{"formula": "diamond cubic silicon", "sg": "Fd3̄m, No. 227", "case": "defect pair of Ni in an interstitial position and a C substitutional, charge 0, Cs symmetry, local vibrational mode: the 3rd highest of 3 found about its light atoms", "xc": "HSE06 at r2SCAN's lattice", "remark": "further local modes may be missing", "harmonic frequency calculated in the 64-atom host supercell with one k-point [cm^-1]": 614}